{"formula": "ordered Cd0.5Zn1.5GeO4", "sg": "R-3m, no. 166", "xc": "r2SCAN", "E_f [eV per atom]": -1.62}
{"formula": "Au3In", "sg": "I4/mmm, no. 139", "xc": "PBEsol", "bulk resistivity at room temperature [μΩ-cm]": 9.9}
{"formula": "GaAl3N2As2", "sg": "P3m1", "case": "on the lattice of GaAl3N2P2", "xc": "TM", "N(E) within ~0.2 eV of EF [states/eV per atom]": 0.080}
{"formula": "Mg6SnO8", "sg": "Fm-3m", "xc": "MACE-MPA-0 (machine-learned potential)", "E_f [eV per atom]": -2.57}
{"formula": "CaHN", "sg": "Ama2, no. 40", "xc": "SOGGA", "highest Γ-point phonon frequency of the simulation cell [cm-1]": 3111}
{"formula": "V6Mn4CoPd", "sg": "I4/mmm, no. 139", "xc": "PET-OMat-S (machine-learned potential)", "lowest Γ-point phonon frequency excluding acoustic modes (imaginary reported as negative) [cm-1]": 93.47}
{"formula": "Ge4S2SeTe", "sg": "Cm", "case": "at 1 GPa", "xc": "B3LYP", "calculated direct band gap [eV]": 0.922}
{"formula": "hcp Rh", "sg": "P63/mmc", "xc": "r2SCAN", "density [g cm⁻³]": 12.37, "avg. NN distance rNN [Å]": 2.680, "cell length a [Å]": 2.708, "c-axis lattice parameter [Å]": 4.353, "mean distance d_avg of the 12 nearest atoms from the Rh site [Å]": 2.694, "experiment": "Rh (Fm-3m): density 12.44 g/cm³ (298 K)"}
{"formula": "NbZn", "sg": "P4/mmm, no. 123", "xc": "PET-MAD-S 1.6 (machine-learned potential)", "lowest Γ-point phonon frequency excluding acoustic modes (imaginary reported as negative) [cm-1]": 168.4}
{"formula": "Pb4CdS3Se2", "sg": "I4mm, no. 107", "xc": "HSE06", "calculated VBM–CBM gap [eV]": 0.77}
{"formula": "YSc2Cu3O6", "sg": "C2/m", "xc": "revTPSS", "calculated VBM–CBM gap [eV]": 2.39}
{"formula": "LiPtAl2", "sg": "Fm-3m", "xc": "PBEsol", "electron-phonon coupling parameter": 0.296, "electron mean free path at 300 K [nm]": 18.37}
{"formula": "CsRb2InCl6", "sg": "R3, no. 146", "xc": "optB88-vdW", "calculated VBM–CBM gap [eV]": 3.69}
{"formula": "TbMn2Si2", "sg": "I4/mmm", "xc": "PBEsol", "remark": "not the ground state", "cell volume per atom [Å3/atom]": 15.0}
{"formula": "Pt4SiGe3", "sg": "Pmm2", "xc": "r2SCAN", "remark": "without LO-TO splitting", "highest phonon wavenumber at q = 0 (without LO–TO splitting) [cm-1]": 361}
{"formula": "ordered Cs0.5K0.25Rb0.25AuSe", "sg": "Imm2, no. 44", "case": "uniaxially strained by +1% along [100]", "xc": "r2SCAN", "calculated direct band gap [eV]": 2.330}